Calculated properties

formula & symmetry & method & σ_abs/V for a small spherical nanoparticle in water at λ = 400–700 nm [μm²/μm³] & σ_abs/V for a small spherical nanoparticle in water at λ = 700–1350 nm [μm²/μm³] \\
\hline
DyCu2In & Fm-3m & DFT-r2SCAN & 17 & 6.8 \\